DFT results

P-for-Si substitution at the (Si2O)≡Si• dangling-bond site near HfSiO4 on Si(001), depth 0.6 Å in the Si, lower (001) face against HfSiO4, interface 2
functional: r2SCAN meta-GGA
remark: one site in one model; shallow levels aren't counted
stable charge across the gap of Si: 0.00 e

Si dangling bond (backed by two O and one Si) with added Br near the interface of SiO2 on Si(001) (model 2), 0.9 Å deep in a-SiO2, measured from interface 1
functional: r2SCAN meta-GGA
remark: one site in one model; shallow levels aren't counted; a lower structure may be missing; its depth differs with its charge
stable charge across the gap of Si: 0.00 e